Calculated properties

With PBEsol, we obtain for neutral antisite Se on the Bi sublattice in NiBiSe in P213, #198 (pure-element reservoirs, 24-atom supercell) a formation energy of 0.18 eV. Calculations on NaHg2GaO4 in I-42m, #121 with HSE06 yield a calculated band gap of 1.23 eV. Calculations on HfSTe in Pm, #6 with r2SCAN+D3(BJ) yield a mean spacing of the layers of 6.566 Å. Calculations on SrHOBr in P63mc, #186 with r²SCAN yield a mean electron effective mass of 0.36 m_e.